Calculated properties

Compound, Symmetry, Case, Method, Remark, Substitution energy [eV]
orthorhombic CsNa₂F₃, Immm, "O dopant on a F site (6-fold site), 1 of 15 replaced", PBEsol, -, 4.24
orthorhombic Y₂Pd₄CuGa₃, C222, "Ni dopant on a Pd site (site 2 of 3), 1 of 12 replaced", HSE06, -, 0.95
Hf2Zr3TiN6, C2/m, "Sc substituting for Hf, 1 in 6", PBEsol, -, -0.59
orthorhombic IrNiCu₂Al₄, Cmm2, "Pt dopant on an Ir site, 1 of 4 replaced", HSE06, -, 0.19
Cu2Al3, P-3m1, "Ge substituting for Cu, 1 in 12", PET-MAD-S 1.6 (machine-learned potential), -, 1.93
triclinic InAl₃AsSb₃, P1, "P dopant on an As site, 1 of 4 replaced", r²SCAN, -, 0.01
kyanite (Al₂SiO₅), -, "Bi dopant on an Al site (site 4 of 4), 1 of 8 replaced", HSE06, -, 7.83
tetragonal PtPd₅As, P4/mmm, "Ga dopant on an As site, 1 of 4 replaced", r²SCAN, -, -0.28
trigonal Sn₅Ge₇, P3, "Al dopant on a Sn site (next to 1 Ge and 3 Sn), 1 of 15 replaced", PBEsol, -, 0.17
orthorhombic Ru₂Si, Pnma, "Mn dopant on a Si site, 1 of 8 replaced", GAM, doubtful: it includes the strain energy of another functional's geometry, 3.00
PdZrWSe6, -, "Sb substituting for Se (site 4 of 6) in a sheet, 1 in 18", PET-OMat-S (machine-learned potential), -, 0.70
rhombohedral Mo₆CdS₈, R3̄, "Se dopant on a S site (next to 1 Cd and 3 Mo), 1 of 16 replaced", PBEsol, -, 0.59
monoclinic Sc₄AsS₂, P2₁/m, "Ge dopant on an As site, 1 of 4 replaced", vdW-DF3-opt2, doubtful: it includes the strain energy of another functional's geometry, 0.78
stannite Cu₂HgSnTe₄, -, "Mn dopant on a Cu site, 1 of 8 replaced", AM05, doubtful: it includes the strain energy of another functional's geometry, 0.52
trigonal IrGe₄, P3₁21, "Bi dopant on an Ir site, 1 of 6 replaced", PBEsol, -, 3.52
orthorhombic Mg₂Pd₈Zn, Cmmm, "Cd dopant on a Mg site, 1 of 6 replaced", r2SCAN+SOC, doubtful: it includes the strain energy of another functional's geometry, 0.72
trigonal La₃CuAl₃Si₂, P31m, "Sb dopant on a Si site, 1 of 6 replaced", r2SCAN+SOC, doubtful: it includes the strain energy of another functional's geometry, -0.62
tetragonal AgIn₅S₄Se₄, P4̄2m, "Zn dopant on an In site (next to 2 S and 2 Se), 1 of 10 replaced", AM05, doubtful: it includes the strain energy of another functional's geometry, 0.46
tetragonal K₃PtH₅, P4/mbm, "Fe dopant on a Pt site, 1 of 4 replaced", AM05, doubtful: it includes the strain energy of another functional's geometry, 3.40
Y10Ga3Bi3, P-62m, "Lu substituting for Y (next to 3 Bi, 2 Ga and 10 Y), 1 in 20", SOGGA11, doubtful: it includes the strain energy of another functional's geometry, 0.26
ζ-Cu₁₀Sn₃, P6₃/m, "Bi dopant on a Sn site, 1 of 6 replaced", vdW-DF-C09, doubtful: it includes the strain energy of another functional's geometry, 1.10
2H-NbSe₂, P6₃/mmc, "I dopant on a Se site, 1 of 16 replaced", r2SCAN+D3(BJ), -, -0.24
Hf₂ZrS₄Se₂, -, "vanadium dopant on a Zr site in a sheet, 1 of 4 replaced", r2SCAN+rVV10, doubtful: it includes the strain energy of another functional's geometry, 2.88
hexagonal BaPd₃Ga₂, P6/mmm, "Al dopant on a Ga site, 1 of 12 replaced", r²SCAN, -, -0.10
rhombohedral In₃Ga₂As₂Sb₃, R3m, "Te dopant on an As site (next to 4 In), 1 of 8 replaced", SevenNet-0+D3(BJ) (machine-learned potential), -, -0.01
W3Si5C8, Pm, "P substituting for C (site 7 of 8), 1 in 16", r²SCAN, -, 0.06
trigonal Sn₂Sb₂Se₅, P3̄m1, "Ge dopant on a Sb site, 1 of 8 replaced", LDA, doubtful: it includes the strain energy of another functional's geometry, 0.05
rhombohedral YZrN₂, R3̄m, "Hf dopant on a Zr site, 1 of 7 replaced", HSE06, -, 0.02
orthorhombic Sr₂MgAu₄In₃, C222, "Pt dopant on an Au site (site 1 of 3), 1 of 12 replaced", vdW-DF-C09, doubtful: it includes the strain energy of another functional's geometry, -0.35
gamma-Sr₂GeSe₄, -, "Cl dopant on a Se site (3-fold site), 1 of 16 replaced", LDA, doubtful: it includes the strain energy of another functional's geometry, -0.33
tetragonal AuAg₂SiSe₄, I4̄2m, "Sb dopant on a Si site, 1 of 4 replaced", rVV10, doubtful: it includes the strain energy of another functional's geometry, 0.88
tetragonal Rh₂WO₆, P4₂/mnm, "vanadium dopant on a W site, 1 of 4 replaced", r²SCAN, doubtful, 0.07